a-InGaZnO4 (low density, 4.75 g/cc), O atom (bonded to 1 In, 1 Ga and 1 Zn at 1.78 to 2.05 Å), defect-free quenched configuration #3 / r2SCAN with semicore states (remark: such values missed their lab check; a learned potential made the glass) / ¹⁷O C_Q 4.73 MHz
amorphous In-Ga-Zn oxide (In:Ga:Zn = 1:1:4), O atom (bonded to 1 In, 1 Ga and 2 Zn at 1.85 to 2.11 Å), defect-free, quenched sample 1 / r²SCAN (remark: such values missed their lab check; a learned potential made the glass) / ¹⁷O C_Q 2.23 MHz / electric-field-gradient (EFG) asymmetry η 0.27
amorphous 5:1:3 indium-gallium-zinc oxide, O atom (bonded to 1 In, 1 Ga and 1 Zn; 3.22 Å from the defect) at an O vacancy (charge +2; the missing O was bonded to 2 In, 1 Ga and 1 Zn; nearest metals In at 2.3 Å, In at 2.3 Å, Zn at 2.5 Å, Ga at 2.9 Å and In at 3.3 Å) / LAK on r2SCAN geometries (remark: such values missed their lab check; a learned potential made the glass; the structure isn't a minimum in HSE06; includes a lasting rearrangement of the glass) / ¹⁷O C_Q 5.33 MHz
amorphous 10:1:1 indium-gallium-zinc oxide, O atom (bonded to 3 In; 3.92 Å from the defect) at interstitial H (charge -1; as H on metal; nearest metals In at 1.7 Å, In at 2.2 Å, Zn at 2.3 Å, Zn at 3.4 Å and In at 3.5 Å) / r²SCAN (remark: such values missed their lab check; a learned potential made the glass; usually not the lowest form at this charge; includes a lasting rearrangement of the glass) / ¹⁷O C_Q 4.63 MHz / electric-field-gradient (EFG) asymmetry η 0.31